{"compound": "Ta3Ir2NiZnAl2", "space_group": "Amm2, no. 38", "method": "MACE-MPA-0 (machine-learned potential)", "remark": "without LO-TO splitting", "highest phonon wavenumber at q = 0 (without LO–TO splitting) [cm^-1]": 298}
{"compound": "NiSe2 (nickel diselenide)", "space_group": "P-3m1, no. 164", "system": "ε_biax = -1.2% in the (0001) plane", "method": "HISS+SOC", "mean density of states in a window of roughly ±0.2 eV centred on E_F [states/eV per atom]": 0.321, "avg. Fermi velocity v_F [10⁵ m/s]": 5.235}
{"compound": "Ba2ZnSeO6", "space_group": "Fm-3m, no. 225", "system": "(001) plane strained biaxially by +2.4%, remaining dimensions unchanged", "method": "vdW-DF3-opt1", "frequency of the lowest Γ-point optical mode (negative values denote imaginary frequencies) [cm^-1]": 69.97}
{"compound": "La4GaPS2", "space_group": "P2/m", "method": "HSE06", "mean density of states in a window of roughly ±0.2 eV centred on E_F [states/eV per atom]": 0.238}
{"compound": "WRu3", "space_group": "P63/mmc, no. 194", "method": "r2SCAN", "cell volume per atom [Å³/atom]": 14}
{"compound": "In2Ga2AsSb3", "space_group": "Pm, no. 6", "method": "r2SCAN", "average distance from Sb to its 4 nearest neighbors [Å]": 2.732}
{"compound": "antiperovskite Ca3SnO", "system": "-1.5% axial strain in the [111] direction", "method": "CHGNet 0.3.0 (machine-learned potential)", "frequency of the lowest Γ-point optical mode (negative values denote imaginary frequencies) [cm^-1]": -210.5}
{"compound": "HfO2", "space_group": "P42/nmc", "system": "+3% biaxial strain in the (110) plane, other dimensions held", "measured": "unstrained HfO2 (amorphous): band gap = 5.7 eV (electron energy loss spectroscopy)", "method": "HSE06", "theoretical energy gap [eV]": 6.3}